Simulation summary

When a platinum interstitial defect in w-AlN (direction-averaged, at a neutral defect density of 1e20 cm^-3) is calculated with HSE06 (partly with r2SCAN force constants) + T-matrix and Boltzmann transport (remark: the same calculation in r2SCAN missed its lab check), the lattice thermal conductivity κL at 200 K is 88.3 W/m-K, the lattice thermal conductivity κL at 400 K is 68.0 W/m-K and the lattice thermal conductivity κL at 600 K is 54.7 W/m-K.
When carbon-site tantalum in 4H-SiC (4H crystal with 1E20 cm-3 defects of charge +3, Ta shifted off the k-type C site as in a vacancy-interstitial complex, carrier-phonon scattering omitted, orientation-averaged) is calculated with PBEsol (partly with r2SCAN force constants) + T-matrix and Boltzmann transport (remark: the same calculation in r2SCAN missed its lab check on dopants that give free carriers; the defect's scattering is probably a little low; from a small supercell, whose images affect the defect strongly), the lattice thermal conductivity κL at 200 K is 123 W/m-K, the lattice thermal conductivity κL at 400 K is 70.9 W/m-K and the lattice thermal conductivity κL at 600 K is 54.2 W/m-K.
When gallium-site boron in α-Ga2O3 (charge state +4, off-center B, free-carrier scattering neglected, defect concentration 1×10²⁰ cm⁻³, directionally averaged) is calculated with PBEsol (partly with r2SCAN force constants) + T-matrix and Boltzmann transport (remark: the same calculation in r2SCAN missed its lab check on dopants that give free carriers; the defect's scattering is probably a little low; rough, as an atom is too loosely held to be harmonic), the lattice thermal conductivity κL at 200 K is 12.1 W/m-K, the lattice thermal conductivity κL at 400 K is 7.26 W/m-K and the lattice thermal conductivity κL at 600 K is 5.37 W/m-K.
We ran PBEsol (partly with r2SCAN force constants) + T-matrix and Boltzmann transport on gallium-site platinum in rhombohedral ZnInGaO4 (R3m, #160) (1×10²⁰ cm⁻³ of off-center platinum in the -1 charge state, ordered host model, no scattering by free electrons or holes, mean over crystal directions) (remark: the same calculation in r2SCAN missed its lab check on dopants that give free carriers; the defect's scattering is probably a little low; the real, disordered material conducts heat much less well) and found that its lattice thermal conductivity κL at 200 K is 24.5 W/m-K, its lattice thermal conductivity κL at 400 K is 12.1 W/m-K and its lattice thermal conductivity κL at 600 K is 8.22 W/m-K.
When interstitial Pt in diamond-cubic Ge (Fd-3m) (neutral, 1e20 defects/cm³) is calculated with r2SCAN + T-matrix and Boltzmann transport (remark: this method missed its lab check), the lattice thermal conductivity κL at 200 K is 36.6 W/m-K, the lattice thermal conductivity κL at 400 K is 22.7 W/m-K and the lattice thermal conductivity κL at 600 K is 16.8 W/m-K.
We ran PBEsol (partly with r2SCAN force constants) + T-matrix and Boltzmann transport on a hydrogen interstitial defect in cubic ZnTe (F-43m, #216) (q = -1, defect density 1×10²⁰ cm⁻³, without phonon-carrier scattering) (remark: the same calculation in r2SCAN missed its lab check on dopants that give free carriers; the defect's scattering is probably a little low; rough, as an atom is too loosely held to be harmonic) and found that its lattice thermal conductivity κL at 200 K is 9.76 W/m-K, its lattice thermal conductivity κL at 400 K is 6.16 W/m-K and its lattice thermal conductivity κL at 600 K is 4.44 W/m-K.
When indium-site carbon in zincblende InP (F-43m, #216) (q = -1, C relaxed off-site, no electron–phonon scattering, defect density 1e20 cm⁻³) is calculated with HSE06 (partly with r2SCAN force constants) + T-matrix and Boltzmann transport (remark: the same calculation in r2SCAN missed its lab check on dopants that give free carriers; the defect's scattering is probably a little low; rough, as its electronic state depends on the k-points), the lattice thermal conductivity κL at 200 K is 29.0 W/m-K, the lattice thermal conductivity κL at 400 K is 17.2 W/m-K and the lattice thermal conductivity κL at 600 K is 12.6 W/m-K.
When nitrogen-site silicon in wurtzite GaN (P6_3mc, #186) (uncharged, 1 unpaired spin per defect, 1×10^20 defects per cm³, mean over directions) is calculated with r2SCAN + T-matrix and Boltzmann transport (remark: this method missed its lab check; leaves out scattering by the defect's spin or reorientation; the change in the bonds probably reaches beyond the atoms calculated), the lattice thermal conductivity κL at 200 K is 102 W/m-K, the lattice thermal conductivity κL at 400 K is 65.1 W/m-K and the lattice thermal conductivity κL at 600 K is 50.2 W/m-K.
We ran HSE06 (partly with r2SCAN force constants) + T-matrix and Boltzmann transport on substitutional nickel in cubic C (Fd-3m, #227) (q = +2, defect density 1×10²⁰ cm⁻³, without phonon-carrier scattering) (remark: the same calculation in r2SCAN missed its lab check on dopants that give free carriers; from a small supercell, whose images affect the defect strongly) and found that its lattice thermal conductivity κL at 200 K is 1070 W/m-K, its lattice thermal conductivity κL at 400 K is 566 W/m-K and its lattice thermal conductivity κL at 600 K is 479 W/m-K.
We ran r2SCAN + T-matrix and Boltzmann transport on a titanium interstitial defect in c-BAs (defect conc. 1E20/cm3, q = +1, 3 unpaired e⁻, excl. free-carrier scattering) (remark: this method missed its lab check on dopants that give free carriers; leaves out scattering by the defect's spin or reorientation) and found that its lattice thermal conductivity κL at 200 K is 188 W/m-K, its lattice thermal conductivity κL at 400 K is 102 W/m-K and its lattice thermal conductivity κL at 600 K is 77.8 W/m-K.
We ran HSE06 (partly with r2SCAN force constants) + T-matrix and Boltzmann transport on hafnium-site boron in m-HfO2 (q = +3, B relaxed into a vacancy–B_i-like complex, phonon–electron scattering omitted, n_def = 1 × 10^20 cm^-3, directional avg.) (remark: the same calculation in r2SCAN missed its lab check on dopants that give free carriers; the defect's scattering is probably a little low; the host's anharmonic force constants fit less well than usual) and found that its lattice thermal conductivity κL at 200 K is 12.3 W/m-K, its lattice thermal conductivity κL at 400 K is 7.24 W/m-K and its lattice thermal conductivity κL at 600 K is 5.31 W/m-K.
We ran PBEsol (partly with r2SCAN force constants) + T-matrix and Boltzmann transport on boron-site lanthanum in cubic BN (F-43m, #216) (q = +2, defect density 1×10²⁰ cm⁻³, without phonon-carrier scattering) (remark: the same calculation in r2SCAN missed its lab check on dopants that give free carriers; the defect's scattering is probably a little low; from a small supercell, whose images affect the defect strongly) and found that its lattice thermal conductivity κL at 200 K is 318 W/m-K, its lattice thermal conductivity κL at 400 K is 242 W/m-K and its lattice thermal conductivity κL at 600 K is 215 W/m-K.